Simulation summary

Formula; Space group; Functional; Remark; Energy of mixing from SrTiO3 and SrSnO3 in the I4/mcm structure [meV/atom]
Sr2TiSnO6; I4/m; PBE; doubtful: it includes the strain energy of another functional's geometry; 2.844